r²SCAN run on SrIr3Ge3 (space group I4/mmm) finished: density = 10.61 g/cm³, energy above competing phases = 89 meV/atom, cohesive energy = 5.49 eV/atom, states at Fermi level = 0.26 per eV per atom
r2SCAN+rVV10 run on Nb2Se9 (space group P-1) finished: density = 5.21 g/cm³, energy above competing phases = -6 meV/atom, cohesive energy = 4.03 eV/atom
r²SCAN run on ZnWN2 (space group R3m) finished: density = 10.97 g/cm³, energy above competing phases = 18 meV/atom, cohesive energy = 5.18 eV/atom
BEEF-vdW run on Ir3Si (space group I4/mcm) finished: density = 17.84 g/cm³, states at Fermi level = 0.66 per eV per atom; vs experiment: density = 18.52 g/cm³ (SeTl type)
r2SCAN+rVV10 run on Ca6Bi2S9 (space group C2/c), no spin finished: density = 3.80 g/cm³, cohesive energy = 4.56 eV/atom
r²SCAN run on NaSr5GeSe5 (space group Cm) finished: density = 4.26 g/cm³, energy above competing phases = 43 meV/atom, cohesive energy = 4.19 eV/atom
HSEsol run on K8Ba8Nb8PoS31 (space group Pm) finished: density = 3.50 g/cm³, energy above competing phases = 22 meV/atom
r²SCAN run on Ba2YO3F (space group P-421m), no spin finished: density = 5.47 g/cm³, cohesive energy = 5.99 eV/atom
r²SCAN run on Ta2Co2GaAs (space group I-42d) finished: density = 11.41 g/cm³, energy above competing phases = 2 meV/atom, cohesive energy = 5.64 eV/atom
r2SCAN+rVV10 run on Ba5Bi2Te2 (space group R3) finished: density = 5.88 g/cm³, energy above competing phases = 40 meV/atom, cohesive energy = 3.95 eV/atom
r²SCAN run on Nb18N19 (space group C2) finished: density = 7.88 g/cm³, energy above competing phases = 59 meV/atom, cohesive energy = 6.86 eV/atom, states at Fermi level = 0.13 per eV per atom
r²SCAN run on MnSn2V8WO28 (space group P-1) finished: density = 3.43 g/cm³, energy above competing phases = 15 meV/atom, cohesive energy = 5.72 eV/atom
r²SCAN run on La4Os12Ir3As49 (space group R-3) finished: density = 9.24 g/cm³, cohesive energy = 4.51 eV/atom
r²SCAN run on ZrOsB (space group Pmma) finished: density = 12.08 g/cm³, cohesive energy = 7.37 eV/atom, states at Fermi level = 0.213 per eV per atom
r²SCAN run on LiSrCu (space group C2/m) finished: density = 3.25 g/cm³, cohesive energy = 2.43 eV/atom, states at Fermi level = 0.549 per eV per atom
r²SCAN run on Hf2N2Te (space group P42/mmc) finished: density = 8.89 g/cm³, cohesive energy = 6.54 eV/atom
r²SCAN run on Sr2ZrTiN4 (space group P4/nmm) finished: density = 4.89 g/cm³, energy above competing phases = 7 meV/atom, cohesive energy = 5.72 eV/atom
r²SCAN run on LaYO2 (space group C2/m) finished: density = 5.86 g/cm³, cohesive energy = 6.48 eV/atom, states at Fermi level = 0.303 per eV per atom
r²SCAN run on BiScSiO5 (space group P21/c) finished: density = 5.60 g/cm³, energy above competing phases = 2 meV/atom, cohesive energy = 5.91 eV/atom
r²SCAN run on Mn7As8 (space group Fm-3m) finished: density = 5.92 g/cm³, energy above competing phases = 88 meV/atom, cohesive energy = 3.37 eV/atom, states at Fermi level = 0.29 per eV per atom
r²SCAN run on Tl2Pt2O7 pyrochlore finished: density = 11.43 g/cm³, energy above competing phases = -155 meV/atom, cohesive energy = 4.04 eV/atom
r2SCAN+rVV10 run on BeHgSi2As4 (space group I-4) finished: density = 5.55 g/cm³, energy above competing phases = 55 meV/atom, cohesive energy = 3.45 eV/atom
r²SCAN run on Ni5Ge2Si3 (space group P21/c) finished: density = 6.98 g/cm³, energy above competing phases = 31 meV/atom, cohesive energy = 4.88 eV/atom, states at Fermi level = 0.27 per eV per atom
r2SCAN+rVV10 run on TaMoTe3I (space group Pmmn) finished: density = 8.19 g/cm³, cohesive energy = 4.23 eV/atom